When orthorhombic LaZr₂Ge (#63) is calculated with MACE-MPA-0 (machine-learned potential), the K0 is 60 GPa.